{"formula": "tetragonal Mo1 O5 Th2", "sg": "I4/m", "xc": "r2SCAN, at 0 K, by one route", "spontaneous polarisation [μC cm⁻²]": 0}